Calculated properties

Crystal	Case	Method	Remark	Energy relative to the polar phase [meV per 5-atom cell]
an α-In2Se3-type monolayer of Ga2SSe2 (Se-Ga-S-Ga-Se from the bottom)	in a form with sixfold metals and the middle anion centred (AbCaB), on its own relaxed lattice	r²SCAN	not checked against measurements	608.88
an α-In2Se3-type monolayer of In2Se2Te (Se-In-Se-In-Te from the bottom)	the polar form is the one with its fourfold metal below, in a form with sixfold metals and the middle anion off-centre, on its own relaxed lattice	PBEsol	not checked against measurements; rough, as the gap is nearly or fully closed; the gap closes away from the polar form, so it's sensitive to the k-mesh	27.20
α-In2Se3-type monolayer In2S2Se (S-In-Se-In-S, bottom to top)	in a form with sixfold metals and the middle anion off-centre, on its own relaxed lattice	r2SCAN+rVV10	not checked against measurements	-90.63
α-In2Se3-like monolayer In2Te3	in a form that is polar, but stacked as AbBaC, on its own relaxed lattice	PBEsol	not checked against measurements; the gap closes away from the polar form, so it's sensitive to the k-mesh	14.14
monolayer α-In2Se3-type AlInTe3 whose planes run Te, Al, Te, In, Te from the bottom	the polar form is the one with its fourfold metal below, in a form with sixfold metals and the middle anion off-centre, on its own relaxed lattice	r2SCAN+rVV10	not checked against measurements	100.65
an α-In2Se3-type monolayer of Ga2SeTe2 (Te-Ga-Se-Ga-Te from the bottom)	in a form with sixfold metals and the middle anion centred (AbCaB), on the polar form's lattice	LDA	not checked against measurements; the gap closes away from the polar form, so it's sensitive to the k-mesh	507.99